Task: estimate the r2SCAN result for an unsupported nanowire of diameter 0.47 nm with its axis along [100], made of Al$_{3}$Hf (I4/mmm, #139) (D022 structure, 4 atoms per repeat, as Al3Hf, in a competing spin state with moments of up to 0.26 μB that sum to 0.42 μB) (remark: magnetic here, unlike the bulk, perhaps spuriously; functionals differ widely on its moments).
Answer: ΔE per 4-atom cell with respect to the magnetic configuration with moments of up to 0.15 μB totalling 0.31 μB -0.003 eV